| Formula | Space group | Case | Method | Lowest energy barrier for long-range migration of interstitial Li [eV] |
|---|---|---|---|---|
| Si41C39 | P-4 | ion: Li, by: interstitial, directions: 1 | r²SCAN (on a learned potential's structures, which DFT didn't relax again where its forces were small, with any size correction from that potential's own relaxations) | 1.78 |